NbTeSe (Cm)
functional: HSE06+D3(BJ)
computed energy gap: 0.00 eV

Ti3GaO (Cmcm), (110) surface, 8.9 Å film
functional: DFT (LDA)
DOS near E_F (about ±0.2 eV): 1.035 states/eV per atom